crystal & space group & system & method & remark & result \\
\hline
Ba5Si2N6 & P212121 & Si on N's site, site 4a at 0.14 0.56 0.56, in equilibrium with the phases into which the crystal would decompose & r2SCAN with HSE06 band edges & further charges may be stable & formation energy with Fermi level in mid gap 5.96 eV \\
tetragonal ordered NbW0.25Mo0.75 (110) & P4/mmm & top layer Nb4WMo3, then Nb4WMo3 & DFT (r2SCAN) & - & surface energy 2.8 J/m² \\
tetragonal Zn2GaPN4 & I-4 & gallium vacancy & r2SCAN with HSE06 band edges & - & unpaired electrons (charge +3) 0.00; unpaired electrons (charge +1) 0.00; unpaired electrons (charge 0) 3; unpaired electrons (charge -1) 2; unpaired electrons (charge -2) 1; unpaired electrons (charge -3) 0.00 \\
trigonal PtTe2 & P-3m1 & neutral tellurium vacancy, Te-rich limit & r2SCAN+rVV10 & - & defect formation energy 1.8 eV \\
hexagonal UPdGa (0001) & P-62m & top layer Pd2Ga3, then U3Pd & DFT (r2SCAN) & - & work function 4.7 eV \\
ZrSeS2 & P21/m & - & r2SCAN+rVV10 & - & layer strain when freed 0.0 %; layer spacing in the crystal 9.05 Å; shortest contact between layers 3.61 Å \\
monoclinic SnSiS3 (110) & P21/c & top layer S (out of 3 S), then S, S (out of SnS), Si, Si, S, Sn (out of SnS), 2 S (out of 3 S) and Sn, from the bulk band edges & r2SCAN+rVV10 & - & electron affinity 4.2 eV \\
monoclinic ordered GeTe0.5Se0.5 & Pm & antisite selenium on the tellurium sublattice, at the defect's most favorable μ limit & r2SCAN+rVV10 with HSE06 band edges & - & formation energy with Fermi level at valence band top (charge 0) 0.04 eV \\
C15H10Cl2O & P-1 & C vacancy, site 2i at 0.42 0.48 0.32 & r2SCAN+rVV10 with HSE06 band edges & - & unpaired electrons (charge +1) 1; unpaired electrons (charge 0) 0.00 \\
Si2N2O & - & P_{i} diffusion, orthorhombic, q = -1 & RPA+ on r2SCAN's orbitals & this method missed its lab check & migration barrier (along [0 0 1]) 1.28 eV \\
arsenopyrite-type RhP2 & P21/c & germanium-on-phosphorus substitution, atomic position 4e: 0.34, 0.62, 0.13 & r2SCAN with HSE06 band edges & - & transition level above valence band (0/-1) 0.01 eV; transition level below conduction band (0/-1) 0.81 eV \\
β-AgVO3 (010) & Cm & top layer AgVO3, then AgVO3, from the bulk band edges & DFT (r2SCAN) & - & ionization potential 6.7 eV \\